{"formula": "Si dangling bond (backed by three N) with added Br near the interface of SiO2 on Si3N4", "case": "2.0 Å into the amorphous Si3N4 from interface 1", "xc": "DFT-r2SCAN", "remark": "one site in one model; the site was built around H, so may be tight; a lower structure may be missing; not checked against measurements", "dissociation energy for release of a free Br atom, defect charge q = 0 in both initial and final states [eV]": 3.76, "E_b(Br) at E_F = E_V of a-Si₃N₄ (vs. free Br atom, E_b > 0 means bound) [eV]": 3.35, "detachment energy of bromine as a free atom when the Fermi level lies at midgap of amorphous Si₃N₄ [eV]": 3.76, "energy released on binding a free Br atom, with the Fermi level at the conduction-band minimum of amorphous Si₃N₄ [eV]": 2.42}
{"formula": "Si dangling bond (backed by two Si and one O) with added Br near the interface of HfO2/SiO2 on Si(001)", "case": "0.6 Å into the Si from interface 1, the upper (001) face of Si against SiO2", "xc": "DFT-HSE06", "remark": "one site in one model; the site was built around H, so may be tight; a lower structure may be missing; not checked against measurements", "dissociation energy for release of a free Br atom, defect charge q = 0 in both initial and final states [eV]": 2.99, "binding energy relative to an isolated Br atom with the Fermi level at the Si valence band maximum (positive = bound) [eV]": 2.58, "binding energy E_b with respect to a free Br atom (E_F at Si mid-gap, E_b > 0 if bound) [eV]": 2.99, "binding energy relative to an isolated Br atom with the Fermi level at the Si conduction band minimum (positive = bound) [eV]": 2.99}
{"formula": "Si dangling bond (backed by two Ge and one O) with added Br near the interface of HfO2/SiO2 on Si0.75Ge0.25(001) strained to Si", "case": "0.4 Å into the Si0.75Ge0.25 from interface 4, the lower (001) face of Si0.75Ge0.25 against SiO2", "xc": "DFT-r2SCAN", "remark": "one site in one model; the site was built around H, so may be tight; a lower structure may be missing; not checked against measurements", "dissociation energy for release of a free Br atom, defect charge q = 0 in both initial and final states [eV]": 3.86, "E_bind(Br) (relative to the isolated atom, ε_F at the VBM of Si₀.₇₅Ge₀.₂₅, positive if exothermic) [eV]": 3.86, "E_bind(Br) (isolated-atom reference, exothermic positive, E_F at midgap of Si₀.₇₅Ge₀.₂₅) [eV]": 3.86, "Br binding energy relative to the gas-phase atom (positive when bound, electron chemical potential at the Si₀.₇₅Ge₀.₂₅ CBM) [eV]": 3.77}